Computed values

Crystal & Symmetry & Case & Method & Result \\
\hline
CaCu5-type LaCo5 & P6/mmm & (0001) surface, ending in LaCo2 over 3 Co and, on the other side, ending in 3 Co over LaCo2 & DFT (r2SCAN) & avg. surface energy γ$_s$ 1.87 J/m²; average tensile surface stress (τ$_{11}$ + τ$_{22}$)/2 1.1 N/m \\
LaPtSi2 & Cmcm & (010) surface, ending in half a plane of La over Si and, on the other side, ending in half a plane of La over Pt & DFT (r2SCAN) & avg. surface energy γ$_s$ 1.59 J/m²; average tensile surface stress (τ$_{11}$ + τ$_{22}$)/2 1.3 N/m \\
Li$_2$In & No. 63 & (010) surface, terminated by half a plane of Li, with Li beneath and, on the other side, terminated by half a plane of Li, with LiIn beneath & DFT (r2SCAN) & avg. surface energy γ$_s$ 0.79 J/m²; average tensile surface stress (τ$_{11}$ + τ$_{22}$)/2 0.5 N/m \\
Y$_3$Ru$_4$Al$_{12}$ & No. 194 & (10$\bar{1}$1) surface, terminated by Al (out of 4 Al), with 2 Al, Al, YAl, 2 Al, 4 Ru, 2 Al, YAl, Al, 2 Al, 4 Al and Al beneath and, on the other side, terminated by 3 Al (out of 4 Al), with Al beneath & DFT (r2SCAN) & avg. surface energy γ$_s$ 1.83 J/m²; average tensile surface stress (τ$_{11}$ + τ$_{22}$)/2 1.3 N/m \\
Ba$_2$NdBiO$_6$ & No. 12 & (100) surface, O-terminated, with 2 Ba beneath and, on the other side, terminated by 2 O, with NdBi beneath & DFT (r2SCAN) & avg. surface energy γ$_s$ 0.98 J/m²; occupied surface-state energy relative to the VBM 0.54 eV; bulk CBM minus lowest unoccupied surface-state energy 0.85 eV; average tensile surface stress (τ$_{11}$ + τ$_{22}$)/2 0.9 N/m \\
TbNi2B2C & I4/mmm & (001) surface, ending in B over 2 Ni and, on the other side, ending in TbC over B & DFT (r2SCAN) & avg. surface energy γ$_s$ 2.07 J/m²; average tensile surface stress (τ$_{11}$ + τ$_{22}$)/2 1.0 N/m \\
La$_2$Ni$_4$GaSb$_3$ & No. 115 & (001) surface, Ni-terminated, with GaSb beneath and, on the other side, La-terminated, with Sb beneath & DFT (r2SCAN) & avg. surface energy γ$_s$ 1.32 J/m²; average tensile surface stress (τ$_{11}$ + τ$_{22}$)/2 -0.7 N/m \\
WMo & No. 65 & (110) surface, Mo-terminated, with W beneath and, on the other side, W-terminated, with Mo beneath & DFT (r2SCAN) & avg. surface energy γ$_s$ 3.44 J/m²; average tensile surface stress (τ$_{11}$ + τ$_{22}$)/2 3.1 N/m \\
BaSrSeS & R3m & (10-11) surface, ending in half a plane of Se over Ba and, on the other side, ending in half a plane of Se over Sr & r2SCAN+rVV10 & avg. surface energy γ$_s$ 0.85 J/m²; occupied surface-state energy relative to the VBM 0.57 eV; average tensile surface stress (τ$_{11}$ + τ$_{22}$)/2 0.1 N/m \\
Mg$_4$RhIrGe$_2$ & No. 187 & (10$\bar{1}$0) surface, Mg$_2$Rh-terminated, with Mg$_2$Ir beneath and, on the other side, terminated by 2 Ge, with Mg$_2$Ir beneath & DFT (r2SCAN) & avg. surface energy γ$_s$ 1.43 J/m²; average tensile surface stress (τ$_{11}$ + τ$_{22}$)/2 1.4 N/m \\
GaSi$_{64}$ & No. 215 & (110) surface, terminated by 16 Si, with 16 Si and 16 Si beneath and, on the other side, GaSi$_{16}$-terminated, with 16 Si beneath & DFT (r2SCAN) & avg. surface energy γ$_s$ 1.51 J/m²; average tensile surface stress (τ$_{11}$ + τ$_{22}$)/2 0.4 N/m \\
NiSi$_3$P$_2$ & No. 1 & (102) surface, terminated by 3 Si, with Si beneath and, on the other side, Si-terminated, with 2 P beneath & DFT (r2SCAN) & avg. surface energy γ$_s$ 1.18 J/m²; average tensile surface stress (τ$_{11}$ + τ$_{22}$)/2 0.2 N/m \\